sodium indate (NaInO2) [R-3m]
functional: PBE
volume: 12.9 Å³ per atom

RuAg [P4/mmm]
functional: SevenNet-0 (machine-learned potential)
volume: 15.6 Å³ per atom

InAl2N3 [P3m1]
functional: PBEsol
elastic stiffness coefficient c33: 380.4 GPa
elastic stiffness coefficient c44: 68.88 GPa
Poisson's ratio (Hill): 0.288
estimated Vickers hardness (empirical correlation): 12.87 GPa
polycrystalline longitudinal sound velocity: 7.701 km/s
vt (polycrystal): 4.198 km/s

SnGe5Se6 [Pm]
functional: r2SCAN
theoretical minimum direct band gap: 0.200 eV